Calculated properties

Q: What does r2SCAN+U fit to orders give for WMoF6 [P4/mmm] (transition: Néel)?
A: The mean-field Néel temperature by the fit to orders is 410 K, the Curie-Weiss temperature by the fit to orders is -404 K, the magnon bandwidth by the fit to orders is 80 meV and the magnon speed by the fit to orders is 25.1 km/s.

Q: What does hybrid DFT (HSE06) give for RaSiO2S [P212121]?
A: The calculated band gap is 5.1 eV.

Q: What does DFT (r2SCAN) give for SrYb [Fd-3m]?
A: The volume is 45 Å³ per atom.

Q: What does DFT (r2SCAN) give for Li2Mg3CuAs3 [P3m1]?
A: The volume is 19 Å³ per atom.

Task: estimate the r2SCAN+rVV10 result for MnBr2 [P-31m].
Answer: density 4.69 g/cm³, energy above competing phases 44 meV/atom and cohesive energy 3.32 eV/atom
Measurements on MnBr2 (P-3m1) find a density of 4.385 g/cm³ (298 K, specific gravity 25/4 C) and a cohesive energy of 3.09 eV per atom (heats of formation).

Task: estimate the DFT (PBE) result for ZrB2 [I41/amd].
Answer: density 6.08 g/cm³, cohesive energy 7.19 eV/atom and states at Fermi level 0.04 per eV per atom
Measurements on ZrB2 (P6/mmm) find a density of 6.1 g/cm³ (pore-free) and a cohesive energy of 484.15 kcal/mol (derived from formation enthalpy at 298 K).

Q: What does DFT (PBE) give for Yb4Bi3 [I-43d]?
A: The volume is 31 Å³ per atom.

Q: What does r2SCAN+rVV10 give for CsCo2As2 [I4/mmm]?
A: The density is 6.34 g/cm³, the energy above competing phases is -44 meV/atom, the cohesive energy is 3.76 eV/atom and the states at Fermi level is 0.33 per eV per atom.